Computed values

Within optB88-vdW//rev-vdW-DF2, the surface reaction SiH3N(CH3)2* → SiH2N(CH3)2* + H* over Si-terminated CoSi2(111) with a preadsorbed cyclopentadienyl density of 4.0 per nm² (surface cell area 1.49 nm²) (remark: the same calculation in rev-vdW-DF2 missed its lab check on clean surfaces' barriers; the layer has a lower arrangement that the search missed; the saddle has no imaginary mode on a rigid slab; the layer rearranges into a higher form than its reference, and a lower one may exist) is found to have a TS energy vs. gas-phase reactant of 0.61 eV.
Within RPBE//rev-vdW-DF2, the reaction Cu(P(CH3)3)(acac)* → Cu(acac)* + P(CH3)3* on Al-terminated θ-CuAl2(001) precovered with 5.5 CH3 per nm² (1.83 nm² cell, acac: acetylacetonate) (remark: the saddle has no imaginary mode on a rigid slab; the surface itself rearranges; the layer rearranges into a higher form than its reference, and a lower one may exist; further bonds break past the saddle) is found to have a TS energy vs. gas-phase reactant of 2.43 eV.
Within rev-vdW-DF2, the reaction SiHCl3* → SiCl3* + H* on Si-terminated MnP-type RhSi(011) (axes b < a < c) precovered with 3.8 CH2CHCH2 per nm² (surface cell area 1.58 nm²) (remark: this method missed its lab check on clean surfaces' barriers; the layer has a lower arrangement that the search missed; the layer rearranges into a higher form than its reference, and a lower one may exist; any barrier to entering the layer is left out; further bonds break past the saddle) is found to have a TS energy vs. gas-phase reactant of 0.03 eV.
Within RPBE//rev-vdW-DF2, the reaction Ru(hfac)2(CO)2* → Ru(CF3C(O)CC(CF3)O)(hfac)(CO)2* + H* on Ru(0001) precovered with 23.9 B per nm² (1.59 nm² cell, hfac: hexafluoroacetylacetonate) (remark: the barrier may be too high, as the path starts above the reactants' lowest state; the search may have missed a lower arrangement of the layer) is found to have a TS energy vs. gas-phase reactant of 2.33 eV.